Simulation summary

compound & symmetry & case & functional & remark & result \\
\hline
gas-phase reaction Zn(iPr)2 + NH3 → Zn(iPr)(NH2) + C3H8 & - & - & ωB97M-V//PBE0-D3(BJ) & not checked against measurements; the barrier from the reactants' complex may be much higher & ΔH‡ (298 K), one step, relative to separated reactants 108.9 kJ/mol; Gibbs free energy of activation at 298 K and 1 bar (one step, relative to separated reactants) 154 kJ/mol; Gibbs free energy of activation at 500 K and 1 bar (one step, relative to separated reactants) 184 kJ/mol; Gibbs free energy of activation at 700 K and 1 bar (one step, relative to separated reactants) 215 kJ/mol \\
VSi2 & P6_222, hexagonal & interstitial silicon (Si_{i}) & RPBE + dilute-defect thermodynamics & not checked against measurements & effective defect formation energy in the stoichiometric compound at low temperature 4.40 eV \\